r2SCAN predicts that CsK$_{2}$Yb(PO$_{4}$)$_{2}$ (space group P$\bar{3}$m1) has an Yb magnetic moment of 0.93 μB.

r2SCAN+rVV10 predicts that Sr$_{2}$InPuS$_{5}$ (space group Cmc2$_{1}$) has a Pu magnetic moment of 4.69 μB.

r2SCAN gives VFe2Zn (space group Fm-3m) a V magnetic moment of -1.50 μB and a Fe magnetic moment of 2.74 μB.

r2SCAN gives Co$_{3}$Ni$_{12}$Ga (space group P4/mmm) a Ga magnetic moment of -0.03 μB.

r2SCAN predicts that LaPt2 (space group P6/mmm) has a Pt magnetic moment of 0.14 μB.

r2SCAN gives Ni$_{3}$Pt (space group Cmcm) a Pt magnetic moment of 0.37 μB.

r2SCAN predicts that Ag2CuF5 (space group Pbam) has an Ag magnetic moment of 0.21 μB and a Cu magnetic moment of 0.97 μB.

r2SCAN predicts that LiPa$_{4}$O$_{10}$ (space group I4/m) has a Pa magnetic moment of 0.20 μB.

r2SCAN+rVV10 predicts that KCa$_{2}$PuBr$_{8}$ (space group P2/m) has a Pu magnetic moment of 4.79 μB.

r2SCAN gives Sr$_{2}$PtRuO$_{6}$ (space group C2/m) a Pt magnetic moment of -0.30 μB and a Ru magnetic moment of 1.37 μB.

r2SCAN predicts that hexagonal MnFeGe has a Mn magnetic moment of 3.18 μB, a Fe magnetic moment of 2.64 μB and a Ge magnetic moment of -0.12 μB.

r2SCAN predicts that EuH$_{2}$SiO$_{4}$ (space group I$\bar{4}$2d) has a Eu magnetic moment of 6.79 μB.